First-principles data

- In2PAs [Pmc21]: DFT-r2SCAN (remark: doubtful) static k value 13
- RbKTl2Cu4Te4 [C2/m]: HISS computed E$_{g}$^dir 1.526 eV, hole conductivity effective mass (directional harmonic mean) 0.412 m_0